PrNi12B6 [Cmc2_1] by r2SCAN meta-GGA => formation energy per atom -0.40 eV atom⁻¹
Ni2MnSi [I-4m2] by r2SCAN meta-GGA => formation energy per atom -0.38 eV atom⁻¹
NiIr2Zn [Cm] by r2SCAN meta-GGA => formation energy per atom -0.09 eV atom⁻¹
BaLu2CuO5 [Pnma] by r2SCAN meta-GGA => formation energy per atom -2.97 eV atom⁻¹
IrPd5 [Cmmm] by r2SCAN meta-GGA => formation energy per atom 0.10 eV atom⁻¹
CsKGeTeS2 [C2/m] by r2SCAN+rVV10 => formation energy per atom -1.01 eV atom⁻¹
Sc5Ga2As [Amm2] by r2SCAN meta-GGA => formation energy per atom -0.84 eV atom⁻¹
Ag4Zn15Al [P4/mmm] by r2SCAN meta-GGA => formation energy per atom 0.02 eV atom⁻¹
ordered Hf0.25Zr0.75 [P6_3/mmc] by r2SCAN meta-GGA => formation energy per atom 0.01 eV atom⁻¹
KPu2Cl6 [P-31m] by r2SCAN+U => formation energy per atom -2.38 eV atom⁻¹
C6H18CoHgN4Sb2Se5 [P-1] by r2SCAN+rVV10 => formation energy per atom -0.21 eV atom⁻¹
Zr2Pt2Ag [P4/mbm] by r2SCAN meta-GGA => formation energy per atom -0.87 eV atom⁻¹